β-phase Ga2O3(010) surface after hydroxylation, with areal densities of 5.8 nm⁻² for terminal OH and 5.8 nm⁻² for bridging OH, reaction O-GaEt2* + N2O → O-GaEt(OEt)* + N2 (oxidant's insertion; following O-H* + GaEt3 → O-GaEt2* + C2H6; the grafted Ga is bonded to one O and one OH of the surface), cell cross-section 1.37 nm² parallel to the surface / transition-state theory on r2SCAN+rVV10 (remark: not checked against measurements) / log₁₀ of the rate of crossing the barrier from the gas, per free site, in s⁻¹, at p = 1 Torr and T = 100 °C -18.8 / log₁₀ of the rate of crossing the barrier from the gas, per free site, in s⁻¹, at p = 1 Torr and T = 200 °C -14.2 / log₁₀ of the rate of crossing the barrier from the gas, per free site, in s⁻¹, at p = 1 Torr and T = 300 °C -11.1 / log₁₀ of the rate of crossing the barrier from the gas, per free site, in s⁻¹, at p = 1 Torr and T = 400 °C -8.9 / common logarithm of the rate constant in s⁻¹ for the adsorbed reactant to cross the barrier at 100 °C -14.1 / common logarithm of the rate constant in s⁻¹ for the adsorbed reactant to cross the barrier at 200 °C -8.4
F-terminated Si(100)-(2×1) (one F per dimer atom), etch step CF3(g) → CF3 (on the site's neighbour Si), with none of the surface's bonds parted (the first reaction of CF3• near the Si-Si back bond of (*Si)2(*SiF)SiF), computational cell spanning 1.18 nm² in the surface plane / transition-state theory on RPBE//r2SCAN+rVV10 (remark: r2SCAN+rVV10 missed its lab check on barriers; another bond may react more easily; semilocal DFT tends to lower or remove radicals' barriers) / base-10 logarithm of the reaction rate in s⁻¹ per unoccupied site, starting from the gaseous reactant at 1 Torr and 25 °C -16.2 / base-10 logarithm of the reaction rate in s⁻¹ per unoccupied site, starting from the gaseous reactant at 1 Torr and 250 °C -8.7 / base-10 logarithm of the reaction rate in s⁻¹ per unoccupied site, starting from the gaseous reactant at 1 Torr and 600 °C -4.5
2×1 reconstruction of the clean Ge(001) surface, reaction GeH3SiH3(g) → GeH3* + SiH3* (dissociative adsorption; the two halves go to facing atoms of two dimer rows) at whichever two nearby dimer atoms give the lowest path (bare Ge and bare Ge), cell cross-section 2.56 nm² parallel to the surface / transition-state theory on r2SCAN+rVV10 (remark: this method missed its lab check on barriers) / log₁₀ of the rate of crossing the barrier from the gas, per free site, in s⁻¹, at p = 1 Torr and T = 300 °C 1.1 / log₁₀ of the rate of crossing the barrier from the gas, per free site, in s⁻¹, at p = 1 Torr and T = 400 °C 1.1 / log₁₀ of the rate of crossing the barrier from the gas, per free site, in s⁻¹, at p = 1 Torr and T = 500 °C 1.2 / common logarithm of the rate constant in s⁻¹ for the adsorbed reactant to cross the barrier at 300 °C 7.4 / common logarithm of the rate constant in s⁻¹ for the adsorbed reactant to cross the barrier at 400 °C 8.1 / common logarithm of the rate constant in s⁻¹ for the adsorbed reactant to cross the barrier at 500 °C 8.6
β-Si3N4(0001) with 6.0 NH2 and 6.0 NH per nm², reaction Si-N-H* + TaCl5 → Si-N-TaCl4* + HCl (next cycle's ligand exchange; following N-H* + SiCl4 → N-SiCl3* + HCl and then N-SiCl3* + NH3 → N-SiCl2(NH2)* + HCl and then N-SiCl2(NH2)* + NH3 → N-SiCl(NH2)2* + HCl and then N-SiCl(NH2)2* + NH3 → N-Si(NH2)3* + HCl; the grafted Si is bonded to one NH of the surface), 1.50 nm² cell / transition-state theory on rev-vdW-DF2//r2SCAN+rVV10 (remark: r2SCAN+rVV10 missed its lab check on barriers; a higher saddle may lie on the way; the products lie above the transition state) / base-10 logarithm of the forward reaction rate (s⁻¹ per vacant site) for the gaseous reactant at 1 Torr and 400 °C 3.4 / lg(k/s⁻¹) for passage over the barrier from the adsorbed state at 100 °C -1.1 / lg(k/s⁻¹) for passage over the barrier from the adsorbed state at 200 °C 1.7 / lg(k/s⁻¹) for passage over the barrier from the adsorbed state at 300 °C 3.5 / lg(k/s⁻¹) for passage over the barrier from the adsorbed state at 400 °C 4.8
a-SiO2 (4.1 F/nm²), etch step (*O)2SiF2 + ClF3(g) → (*O)SiF3 + *OClF2 (ClF3 breaking the Si-O back bond; once the site has reacted with 1 HF), Si center, neighbors before reaction F (1.56 Å), F (1.57 Å), O (1.60 Å) and O (1.60 Å), scission of the 1.60 Å bond, 1.45 nm² cell / transition-state theory on r2SCAN+rVV10 (remark: this method missed its lab check on barriers; a lower path may exist; one patch of a glass that a learned potential made; one site of one small amorphous model; the surface is metastable, as it has a lower form) / base-10 logarithm of the reaction rate in s⁻¹ per unoccupied site, starting from the gaseous reactant at 1 Torr and 25 °C -3.7 / base-10 logarithm of the reaction rate in s⁻¹ per unoccupied site, starting from the gaseous reactant at 1 Torr and 250 °C -2.0 / base-10 logarithm of the reaction rate in s⁻¹ per unoccupied site, starting from the gaseous reactant at 1 Torr and 600 °C -0.9 / log10 of the rate constant in s⁻¹ for passage from the adsorbed state through the TS at 25 °C 0.4 / log10 of the rate constant in s⁻¹ for passage from the adsorbed state through the TS at 250 °C 5.1 / log10 of the rate constant in s⁻¹ for passage from the adsorbed state through the TS at 600 °C 7.6